First-principles data

triclinic Se5TeY5 (P-1, triclinic); DFT-LDA; mean density of states in a window of roughly ±0.4 eV centred on E_F: 0.366 states/eV per atom
hexagonal AuN2SbTi4 (P-6m2, hexagonal); vdW-DF-cx; mean density of states in a window of roughly ±0.4 eV centred on E_F: 0.712 states/eV per atom
hexagonal CePPd (P63/mmc, hexagonal); DFT (r2SCAN) (remark: doubtful: it includes the strain energy of another functional's geometry); formation energy: -1.3 eV/atom
Sr2CuO3 (Immm), Hf substituting for Cu, 1 in 5; r2SCAN+SOC; mean density of states in a window of roughly ±0.4 eV centred on E_F: 0.240 states/eV per atom
AgSn4 (P4/nbm), (101) surface, 6.6 Å film; DFT (r2SCAN) (remark: doubtful); mean density of states in a window of roughly ±0.2 eV centred on E_F: 0.306 states/eV per atom
orthorhombic B2Mn6Si (Immm, orthorhombic), point defect V_B^× (10-fold site), pure-element reservoirs, 36-atom supercell; hybrid DFT (HSE06) (remark: doubtful: it includes the strain energy of another functional's geometry); energy of formation: -18.9 eV
orthorhombic CrPd6Zn (Pmmm, orthorhombic), point defect Au_Pd (next to 2 Cr, 8 Pd and 2 Zn), 1 of 24 replaced; DFT (r2SCAN); energy of substitution: 0.0 eV
trigonal As2K5Rb (P3m1, trigonal); hybrid DFT (HSE06); electron effective mass m*: 0.14 m_e
AgNiO2 (C2/c); PBEsol+DMFT; long-time d-shell moment in the paramagnet (maximum over sites): 1.144 μ_B; highest instantaneous on-site magnetic moment of the d electrons: 1.527 μ_B; QP mass enhancement: 4.771
MgY2Rh (P4/mmm), Cu substituting for Mg, 1 in 8; DFT (PBEsol); mean density of states in a window of roughly ±0.4 eV centred on E_F: 0.773 states/eV per atom
Hf6Co4Si3Ge3 (Amm2); SevenNet-0 (machine-learned potential); formation energy: -0.8 eV/atom
rhombohedral InScSe2 (R-3m, rhombohedral), (11-20) face, film thickness 3.9 Å; DFT (r2SCAN); calculated lowest direct bandgap: 2.074 eV
SbAt3 (R-3), sheet, 1 layer; rVV10; hole effective mass m_h* harmonically averaged over directions: 1.119 m_e
Ca6Si2SO (C2/m); hybrid DFT (HSE06) (remark: doubtful: it includes the strain energy of another functional's geometry); mixing energy relative to Ca3SiO and Ca3SiS in the Imma structure: 37.53 meV per atom
V6W5Mo (Immm); DFT (PBEsol); formation energy: -0.1 eV/atom
orthorhombic In3Ir (Cmcm, orthorhombic); optB88-vdW; mean density of states in a window of roughly ±0.2 eV centred on E_F: 0.392 states/eV per atom
orthorhombic Br5Cs2IK4 (Cmmm, orthorhombic); hybrid DFT (HSE06); average volume per atom: 44 Å³ per atom
hexagonal SnTe8Zr3 (P63mc, hexagonal), point defect Sn_i^×, pure-element reservoirs, 24-atom supercell; hybrid DFT (HSE06) (remark: doubtful: it includes the strain energy of another functional's geometry); energy of formation: -1.2 eV
tetragonal Al4Cu3Ti7 (P4mm, tetragonal), point defect Nb_Ti (site 3 of 7), 14.3% Nb-doped; DFT (r2SCAN); mean density of states in a window of roughly ±0.4 eV centred on E_F: 0.842 states/eV per atom
tetragonal Ca2SrZn2 (P4/mbm, tetragonal), point defect Ga_Zn, 1 of 12 replaced; r2SCAN+D4; mean density of states in a window of roughly ±0.4 eV centred on E_F: 0.737 states/eV per atom
trigonal Pb5S4Se2Sn (P-3m1, trigonal); PET-OMat-S (machine-learned potential); polycrystalline shear modulus in the Voigt-Reuss-Hill approximation: 25.21 GPa; aggregate Young's modulus Y (VRH): 64.50 GPa; C11: 79.95 GPa; C12: 26.55 GPa; C13: 38.89 GPa; C33: 69.89 GPa
cubic AlMnNiRh (F-43m, cubic), (110) face, film thickness 8.3 Å; vdW-DF-cx; WF: 4.6 eV
monoclinic Al3In4Sb7 (Cm, monoclinic), point defect O_i^×, calculated in a cell of 42 atoms; hybrid DFT (HSE06); calculated largest E_g near the Fermi energy: 0.574 eV; calculated energy gap between occupied and unoccupied states: 0.574 eV
monoclinic Ge3Si4Sn3 (Cm, monoclinic), point defect P_Ge (next to 1 Ge, 1 Si and 2 Sn), 1 of 9 replaced; SevenNet-l3i5 (machine-learned potential); energy of substitution: 0.1 eV